HfRh3B (Pm-3m, no. 221) / r²SCAN / heat of formation: -0.8 eV/atom
Sr2ZnGe2OS6 (P-421m, no. 113) / r²SCAN+rVV10 / heat of formation: -1.5 eV/atom
Mg6Rh5Cu (Immm, no. 71) / r²SCAN / heat of formation: -0.4 eV/atom
Hf4AlP (I422, no. 97) / r²SCAN / heat of formation: -0.8 eV/atom